With r2SCAN+rVV10, we obtain for the etch step (*O)(*Si)(*SiH)SiH + HCl(g) → (*O)(*SiH)SiHCl + *SiH (HCl breaking the Si-Si back bond; O inserted in one of its back bonds) on H-terminated Si(100)-(2×1) (one H per dimer atom) (cell area 1.18 nm²) a change in the cell's outward dipole (with the products adsorbed, from the surface before the step) of -0.09 e Å.